Calculated properties

According to r2SCAN meta-GGA, TiMoAl2 (P4/mmm) has a formation energy of -0.3 eV/atom.

At the r2SCAN+rVV10 level, TlNiS (P21/c) shows a resistivity times mean free path along worst axis of 678 ×10⁻¹⁶ Ω m².